vdW-DF-cx run on Tl4O3 (thallium oxide), atomically thin sheet finished: ionisation energy = 4.46 eV